DFT results

Ni(NO3)2 (space group P21/c) was studied in r²SCAN+U+rVV10, where its density equals 3.31 g cm⁻³ and its formation energy ΔE_cp relative to the most competing phases equals 5 meV atom⁻¹.
In the lab, Ti2O3 (R-3c) shows a shear modulus of 94.5 GPa. tistarite (titanium(III) oxide) was studied in PBEsol, where its modulus of rigidity (G) equals 89 GPa and its Young's modulus equals 237 GPa.